Calculated properties

| crystal | space group | functional | formation energy [eV per atom] |
|---|---|---|---|
| Hf₃ZrN₂ | C2/m | r2SCAN | -1.36 |